With r²SCAN, we obtain for the (221) surface of V3B2 in P4/mbm a surface energy per unit area of 3.87 J/m^2.
Calculations on Lu2Ti2O7 in C2/m with HSE06 yield a formation energy of -3.47 eV atom⁻¹.
With HSEsol, we obtain for Mg2InO(OH)3 in P21/m a magnetic moment per atom of 0.00 Bohr magnetons per atom.
With HSE06, we obtain for CdZn(CN₂)₂ in No. 24 a volume of 15.2 A^3/atom.
With HSEsol, we obtain for AuGaS₂ in No. 72 (remark: without LO-TO splitting) a top zone-centre optical mode of 403 cm^-1.
Calculations on the (001) face of PoSe₃ in No. 10 with r²SCAN+rVV10 yield a surface energy per unit area of 0.17 J/m^2.
With r²SCAN, we obtain for Li₂ZrTiPt₂Ga₂ in No. 160 a volume of 14.9 A^3/atom.
Calculations on SnAs₃ in No. 10 (temperature: 300) with Boltzmann equation in PET-MAD, on a structure that the potential relaxed and DFT didn't yield a fractional contribution of the wave-like channel to κph at T = 300 K from the BTE using a machine-learning potential (MLP) of 0.44 %, a 4ph share of the total scattering rate of heat-carrying phonons at 300 K (phonon BTE with an ML potential) of 11.1 %, a phonon mean free path at which the normalized cumulative κL reaches 0.5 (BTE with an MLFF, T = 300 K) of 67.1 nm, a MLIP lattice thermal conductivity in the a direction at 300 K from the phonon BTE of 6.76 W/m·K, a lattice contribution to the thermal conductivity along b at 300 K (Boltzmann transport, ML interatomic potential) of 24.52 W/m·K and a κL along c at 300 K (MLIP-BTE) of 2.45 W/m·K.
Calculations on VMnFe₂ in No. 216 with r²SCAN yield a largest local moment of 2.79 μ_B, a μ0M of 1.27 T and an absolute spin polarisation at the Fermi level of 58 %.
Calculations on KMnFeO₄ in No. 11 with r²SCAN+U yield a density of 3.77 g cm⁻³ and an energy relative to the most stable decomposition products of 8 meV per atom.
With r²SCAN, we obtain for Cs₂GeH₃ in No. 156 a volume of 40.6 A^3/atom.
With r²SCAN+D4, we obtain for AsTeSe₄ in No. 12 a calculated band gap Eg of 0.00 eV.
Calculations on La₂PdThO₆ in No. 123 with r²SCAN yield a density of 7.99 g cm⁻³, an energy relative to the most stable decomposition products of 35 meV per atom and an E_coh of 6.72 eV atom⁻¹.
With PBEsol, we obtain for Tc₈BC in No. 187 a density of 10.78 g cm⁻³, an energy relative to the most stable decomposition products of 77 meV per atom and an electronic DOS g(EF) of 0.70 per eV per atom.
With LDA, we obtain for TiPtSb in F-43m a largest local moment of 0.66 μ_B, a μ0M of 0.17 T, an absolute spin polarisation at the Fermi level of 65 % and a magnetic energy difference ΔE = E_other − EFM (lowest-energy other order) of 32 meV per magnetic atom.
With r²SCAN, we obtain for the (015) face of Ag₂Au in No. 71 a work function φ of 4.39 eV.
Calculations on Ca₅In₂P₆ in No. 55 with HSE06 yield a calculated band gap Eg of 1.18 eV.
With rev-vdW-DF2, we obtain for hafnium pentatelluride in No. 63 a formation energy of -0.42 eV atom⁻¹.
Calculations on La₆MgIn in No. 225 with anisotropic Eliashberg theory in PBEsol yield an anisotropic Eliashberg Tc of 6.4 K.
Calculations on Ra₂ZrTiO₆ in No. 225 with G₀W₀@r²SCAN, with spin-orbit coupling where it matters, averaged at 300 K, over all directions yield an average effective mass of holes in one-shot GW of 1.13 m_e.
Calculations on the (114) face of Mg₂HgAs₂ in No. 142 with r²SCAN yield a surface energy per unit area of 0.53 J/m^2.
Calculations on aluminium orthovanadate in No. 12 (window: 80 245) with HSE06 yield a HSE06-calculated position of the strongest infrared absorption line in the range 80 to 245 cm⁻¹ of 222 cm^-1, an IR intensity IIR of the strongest band from 80 to 245 cm⁻¹ at the HSE06 level of 802 km/mol per formula unit, a volume-normalized sum of IR mode intensities from 80 to 245 cm⁻¹ calculated with HSE06 of 12.63 km/mol per Å³, an intensity of the strongest IR band between 80 and 245 cm⁻¹ relative to the total intensity of the whole IR spectrum (HSE06) of 10 % and a maximum phonon frequency ω_max at Γ (HSE06, no NAC) of 1023 cm^-1.
Calculations on Tm₅Pb₂Ge₂ in No. 64 with isotropic Eliashberg theory in r²SCAN yield an isotropic Eliashberg Tc of 0.0 K.
Calculations on Ni₅Cu₂Be₅Zn₂ in No. 25 with r²SCAN yield a density of 7.26 g cm⁻³, an energy relative to the most stable decomposition products of 21 meV per atom, an E_coh of 4.11 eV atom⁻¹ and an electronic DOS g(EF) of 0.32 per eV per atom.